Computed values

According to r²SCAN ΔSCF on r²SCAN+rVV10 geometries, a surface Ta atom (bonded to 5 N, and to C of the adsorbate; 0.6 Å below the adsorbate-free surface's top heavy atom; one of 3 alike) beside intact adsorbed hexafluorobutadiene on bare cubic TaN(100), distorted (coverage 0.65 per nm²) (remark: its lab check passed, but had no case like this; the thin slab distorts; the surface is metastable, as it has a lower form; the slab is probably too thin, so it may be 0.4 eV off; at best metastable, as a reacted form is lower) has a core-level Ta 4f7/2 binding-energy shift (relative to the substrate's own line) of -0.28 eV, an initial-state part of the Ta 4f7/2 shift (relative to the substrate's own line) of -0.38 eV and a final-state (screening) part of the Ta 4f7/2 shift (relative to the substrate's own line) of 0.10 eV.

At the DD-PBE0 on HSE06 geometries level, the (Sc_Zr–Ge_Zr) defect complex in baddeleyite (ZrO2) (charge 0, spin 1/2, about C1 symmetry, nucleus: Ge with 6 O at 1.86 to 2.02 Å, part of the defect, 1.86 Å from the atom with the most spin) (remark: a lower, rearranged state exists; the isotropic part lacks core polarization) shows an isotropic ⁷³Ge hyperfine coupling a of 7.33 MHz and an axial ⁷³Ge hyperfine coupling b (A∥ = a + 2b) of 0.21 MHz.